Calculations on a neutral Y-site vacancy (16-fold site) in Y3Fe8Ni [R-3m, No. 166] (supercell of 36 atoms) with hybrid DFT (HSE06) yield a density of states within about 0.4 eV of the Fermi energy of 0.455 states/eV per atom, a spin polarisation in the vicinity of the Fermi level of -40.24 %, a net magnetic moment of the simulation cell (spin only) of 59.73 μ_B and a maximum site-projected spin moment of 2.960 μ_B.
Calculations on neutral antisite In on the Zn sublattice in Ag3Zn3In [P6_3/m, No. 176] (supercell of 28 atoms) with SG4 yield a density of states within about 0.4 eV of the Fermi energy of 0.231 states/eV per atom.
Calculations on a P dopant on a S site (site 2 of 3) in MoVS3Se [Pmm2, No. 25] (sublattice concentration 1/12) with optB86b-vdW yield a density of states within about 0.4 eV of the Fermi energy of 0.450 states/eV per atom.
Calculations on Ge3SeS2 [Ima2] with OFR2 yield a density of states within about 0.4 eV of the Fermi energy of 0.085 states/eV per atom.